Simulation summary

## Mg3RuZn8 in P3m1
r²SCAN results
volume: 14.9 Å³/atom